We ran r2SCAN, harmonic on Sc8Sb4S3 (C2/m) and found that its r2SCAN frequency of the lowest optical mode at Γ (negative values denote imaginary frequencies) is 52 cm^-1, its frequency of the top phonon branch at Γ at the r2SCAN level, ignoring LO-TO splitting is 297 cm^-1, its r2SCAN frequency of the softest cell-doubling mode (imaginary shown as negative) is 42 cm^-1, its largest imaginary phonon frequency (r2SCAN, given as negative, 0 if none) is 0 cm^-1, its highest lattice vibrational frequency from the r2SCAN meta-GGA is 297 cm^-1 and its mode-averaged phonon frequency ω_avg from the r2SCAN meta-GGA is 167 cm^-1.
When Ni2CrO2(BO3) (Pbam) is calculated with r2SCAN+U, the modulus of rigidity is 93 GPa and the Young's modulus of elasticity is 242 GPa.
We ran r2SCAN+rVV10 on Mn5Ge3 (P63/mcm) and found that its elongation of the equilibrium crystal shape is 1, its ECS flatness is 1.19, its percentage area of the main crystallographic form in the equilibrium habit is 31 %, its ⟨γ⟩_Wulff is 1.564 J/m², its E_form (5 nm NP) is -0.056 eV per atom and its sphericity of the equilibrium crystal shape is 0.97.
We ran DFT (r2SCAN) on Ca3Ga2O6 (Pmc21) and found that its mean atomic volume is 12 Å^3/atom.
When Li4Sr3Si2N6 (C2/m) is calculated with r2SCAN+rVV10, the net spin moment is 0.0 μ_B/atom.
When Ag3SnSe4 (I-42m) is calculated with r2SCAN+rVV10, the bulk modulus B0 is 55 GPa.
We ran DFT (r2SCAN) on Fe4Co (I4/mmm) and found that its surface energy of the most stable facet and termination is 2.61 J/m² and its WF of the most easily formed facet in its most stable termination is 4.90 eV.
When ScGeTe3 (P2_1/m) is calculated with r2SCAN+rVV10, the net spin moment is 0.0 μ_B/atom.
When PdGeTe4 (P2/m) is calculated with r2SCAN+rVV10, the minimum site-exchange energy of two unlike atoms is 0.28 eV.
When ZrMnSi(013) surface (Pnma) is calculated with DFT (r2SCAN), the surface energy per unit area is 2.1 J/m².
When a neutral Mn vacancy defect in wolframite-type manganese tungstate is calculated with r2SCAN+U, the M_tot(with vacancy) − M_tot(pristine) is 7 μB.
When barium zirconium borate (R-3) is calculated with hybrid DFT (HSE06), the calculated energy band gap is 6.2 eV.